Calculated properties

* monoclinic Cs4GeTe6 (space group P21/c, no. 14): r2SCAN+rVV10 mean Bader charge (Cs) 0.77 e, mean Bader charge (Ge) 0.40 e, mean Bader charge (Te) -0.58 e
* monoclinic C8H16N2S4 (space group P21/c, no. 14): r2SCAN+rVV10 mean Bader charge (C) 0.16 e, mean Bader charge (H) 0.06 e, mean Bader charge (N) -1.25 e, mean Bader charge (S) 0.05 e